Q: What does SOGGA give for orthorhombic Mg5TiGa2 (No. 21)?
A: The heat of formation is -0.03 eV/atom.

Task: estimate the GGA-PBEsol result for tetragonal AgMg2InO4 (No. 121).
Answer: compression modulus 110 GPa